GGA-PBEsol gives a (100)-oriented tetragonal Nb-Sn compound NbSn2 surface in I4/mmm (5.4 Å thick film) a density of states within about 0.2 eV of the Fermi level of 0.677 states/eV per atom.